{"formula": "ordered ZnTe0.75Se0.25", "sg": "Amm2", "xc": "PET-OMAD-S (machine-learned potential)", "ΔH_f [eV atom⁻¹]": -0.40}
{"formula": "Sc2O", "sg": "P6_3mc", "xc": "r2SCAN+rVV10", "ΔH_f [eV atom⁻¹]": -2.14}
{"formula": "CdBeSSe", "sg": "Pmn2_1", "xc": "r2SCAN+D3(BJ)", "remark": "doubtful: it includes the strain energy of another functional's geometry", "ΔH_f [eV atom⁻¹]": -0.88}
{"formula": "LuMn2O6", "sg": "P-31m", "xc": "PBEsol", "ΔH_f [eV atom⁻¹]": -2.20}
{"formula": "ZrWMoN2", "sg": "Cc", "xc": "r2SCAN", "ΔH_f [eV atom⁻¹]": -0.73}
{"formula": "Sn3Bi2Se6", "sg": "P-31m", "xc": "HSE06", "ΔH_f [eV atom⁻¹]": -0.33}
{"formula": "YTiS", "sg": "P4/nmm", "xc": "TM", "ΔH_f [eV atom⁻¹]": -1.32}
{"formula": "AgInSeTe", "sg": "I212121", "xc": "HSE06", "ΔH_f [eV atom⁻¹]": -0.47}
{"formula": "ScTi", "sg": "P-6m2", "case": "superlattice with a 3 + 3 repeat", "xc": "SevenNet-l3i5 (machine-learned potential)", "ΔH_f [eV atom⁻¹]": 0.03}
{"formula": "Na2ZrF6", "sg": "P-31m", "xc": "r2SCAN", "ΔH_f [eV atom⁻¹]": -3.63}
{"formula": "ZrPdNiAl", "sg": "F-43m", "xc": "r2SCAN+rVV10", "ΔH_f [eV atom⁻¹]": -0.69}
{"formula": "Y4Rh4PbSi3", "sg": "I4mm", "xc": "OFR2", "remark": "doubtful: it includes the strain energy of another functional's geometry", "ΔH_f [eV atom⁻¹]": -0.88}